Simulation summary

According to HISS, Nb2CoIrPb2 (P-4m2) has a V/N of 19.0 Å³ per atom.